| compound | space group | system | method | remark | formation energy [eV] |
|---|---|---|---|---|---|
| HfTi3Mo4C8 | #10 | neutral vacant carbon site (site 3 of 3), relative to the pure elements, supercell of 32 atoms | r2SCAN-L | doubtful: it includes the strain energy of another functional's geometry | 0.01 |
| V13Cr3 | #38 | neutral vanadium on the chromium site (next to 1 Cr and 7 V), 32-atom host supercell, Cr-rich regime | PBEsol | - | 0.17 |